1. Ra2ZrTiO6 (P4mm): r²SCANh calculated least direct gap 3.72 eV, density 7.93 g/cm³, energy above competing phases -1 meV/atom
2. BeC₂O₄ (#140): HSE calculated least direct gap 5.73 eV
3. Lu2ZrO4(SeO4) (I-4): HSE calculated least direct gap 4.74 eV
4. TlAlF₄ (thallium tetrafluoroaluminate) (#140): HSE calculated least direct gap 5.42 eV